First-principles data

Ga5Ba5Si [P-6m2] was studied in r²SCAN, where its density of states within about 0.4 eV of the Fermi level equals 0.385 states/eV per atom. Within r²SCAN, a neutral Fe antisite on the Ni site (site 1 of 3) in Ni8CoFe3 [Cmmm] (24-site supercell) is found to have a mean outward shift of the defect site's first shell of neighbours of 0.012 Å and a largest shift of a host atom of 0.024 Å. The (100) surface of CuZn3Ga [Cmcm] (8.6 Å film) was studied in r2SCAN+D3(BJ)-ATM, where its calculated band gap equals 0.00 eV. Within LDA, a (100) slab of Sn2Au3Sr [C2/m] (slab thickness = 8.3 Å) (remark: doubtful) is found to have a density of states within about 0.2 eV of the Fermi level of 0.262 states/eV per atom. Within rev-vdW-DF2, a 2D sheet of OsOCl2 [Immm] (2-layer-thick film) is found to have a density of states within about 0.2 eV of the Fermi level of 0.223 states/eV per atom. Within HSE06, a (0001) slab of magnesium bismuthide (Mg3Bi2) [R-3c] (slab thickness = 17.2 Å) is found to have a calculated band gap of 0.69 eV. In the lab, Mg3Bi2 (amorphous) shows an optical gap of 0.42 eV (film, annealed at 200 K, 40.4 at.% Bi, optical absorption). Within r²SCAN, a neutral Al-on-Li antisite (next to 8 Al, 2 Li and 2 Mg) in Li3MgAl4 [P-4m2] (32-atom cell) is found to have a mean outward shift of the defect site's first shell of neighbours of -0.004 Å and a largest shift of a host atom of 0.155 Å. Within r2SCAN+SOC, Ti5Mo3N4 [Pmm2] is found to have a density of states within about 0.4 eV of the Fermi level of 0.609 states/eV per atom. A neutral Ga monovacancy (next to 3 As and 1 P) in AlGa3PAs3 [P3m1] (32-atom cell, μi = μi(pure element)) was studied in PBEsol+D3 (remark: doubtful: it includes the strain energy of another functional's geometry), where its formation energy equals 3.53 eV. Within MS-B86bl, a neutral Mg interstitial in NiMgSi [P4/nmm] (48-atom cell, μi = μi(pure element)) (remark: doubtful: it includes the strain energy of another functional's geometry) is found to have a formation energy of 1.35 eV. Within r²SCAN, a (10-10) slab of Ag3Y3Si2Ge [P-62m] (slab thickness = 18.1 Å) is found to have a density of states within about 0.2 eV of the Fermi level of 0.196 states/eV per atom. A (001) slab of InTa4 [I4/m] (slab thickness = 6.9 Å) was studied in N12-SX, where its work function equals 3.38 eV. Within PBEsol, a (100) surface slab of MnScSi (film thickness ~8 Å, plane indexed on the ordered lattice, Fe replacing the outermost Mn atoms) is found to have a work function of 3.81 eV. A (101) slab of Al5PdCo4 [P4/mmm] (slab thickness = 5.5 Å) was studied in r²SCAN, where its density of states within about 0.2 eV of the Fermi level equals 0.374 states/eV per atom, its spin polarisation near the Fermi level equals 2.23 % and its largest spin moment on one atom equals 1.787 μB. ZnCdMg4Se6 [P2/m] was studied in PBEsol, where its calculated widest gap near the Fermi level equals 0.630 eV and its calculated gap between filled and empty levels equals 0.630 eV. Within LDA, K2BC3N3 [Fdd2] is found to have a calculated widest gap near the Fermi level of 3.894 eV and a calculated gap between filled and empty levels of 2.457 eV.